| compound | symmetry | method | remark | result |
|---|---|---|---|---|
| tetragonal Ga2 N1 Ta5(217) | I4/mmm | r2SCAN | - | γ_surf 1.98 J m⁻² |
| calcium magnesium nitride (0001) (P-3m1) covered by lanthanum oxybromide (001) (P4/nmm) | - | r2SCAN+rVV10 | - | work of separation (WoS) 0.281 J m⁻²; minimum distance across the interface d_min 2.90 angstrom; interfacial dipole -0.0309 eV |
| boron arsenide (100) (F-43m) covered by Ba2Nb5O9(001) (P4/mmm) | - | r2SCAN+rVV10 | this method failed a lab check: work of separation | work of separation (WoS) 1.04 J m⁻² |
| cubic N1 Nb1 Zr3 | Pm-3m | r2SCAN | - | total magnetic moment per atom 0.00 μ_B/atom |
| Fm-3m RbF(100) on R-3m LaCuO2(01-12) | - | r2SCAN+rVV10 with HSE06 band edges | - | hole barrier from the film into the substrate -3.94 eV; electron barrier from the substrate into the film -0.0117 eV |
| orthorhombic Be1 Ge1 N2 | Pmc21 | TASK | - | computed Eg^dir − Eg (TASK) 0.00 eV |
| single-layer zirconium disulfide on a cadmium(10-10) electrode | - | r2SCAN+rVV10 | - | vacuum-level shift ΔE_vac upon sheet adsorption 1.11 eV |
| germanium/Si0.9375Sn0.0625 heterostructure, coherently strained to (001)-oriented Si | - | HSE06 with spin–orbit coupling | - | electron barrier from the first layer into the second layer -0.417 eV; hole barrier from the first layer into the second layer 0.808 eV; computed bandgap of the first layer 0.455 eV; computed bandgap of the second layer 0.846 eV |
| P21/c ZrO2(110) on P42/mnm GeO2(100) | - | r2SCAN+rVV10 | - | work of separation (WoS) 0.953 J m⁻²; minimum distance across the interface d_min 1.82 angstrom; interfacial dipole -1.88 eV |
| osmium(0001) on top of zirconium nitride (001) | - | r2SCAN+rVV10 | - | interfacial cleavage energy 3.38 J m⁻²; adhesion work (no more than twice the surface energy of the metal) 3.38 J m⁻²; contact angle (CA) 94.2 °; interfacial spacing d 2.51 angstrom |
| single-layer lead iodide on a niobium nitride (100) electrode | - | r2SCAN+rVV10 with HSE06 band edges | the sheet didn't stay whole; this method failed a lab check: a barrier's change between two contacts, against spectra | Schottky barrier to the valence band 2.38 eV |
| aluminum phosphide (111)A (F-43m) covered by ceria(111) (Fm-3m), lattice match 2 | - | r2SCAN+rVV10 | - | work of separation (WoS) 2.12 J m⁻²; minimum distance across the interface d_min 1.79 angstrom; interfacial dipole -0.384 eV |